{"formula": "Cu", "sg": "Fm-3m", "case": "interstitial B at the coherent twin boundary on (111)", "xc": "RPBE on r²SCAN geometries", "remark": "not checked against measurements", "minimum segregation energy over the fault sites (E_seg < 0 when bound) [eV]": -0.057}